With DD-RSH-CAM, we obtain for Cr on Ga's site in beta-Ga2O3 (C2/m) (on the 4i site with 6 O neighbours at a mean 2.00 Å) (remark: a charge may not be stable; this method missed its lab check on levels) a zero-phonon energy for electron capture at a centre of charge +1 of 4.29 eV, a Franck-Condon shift dFC for capture of an electron by a center of charge +1 of 1.15 eV, a mean energy of the phonons coupled to electron capture by a center of charge +1 of 90 meV, a lower-bound Huang-Rhys factor for capture of an electron by the defect with charge +1 of 12.8, a classical electron capture barrier for charge state +1 of 2.16 eV and a PL peak position for radiative electron capture by the +1 charge state of 3.14 eV.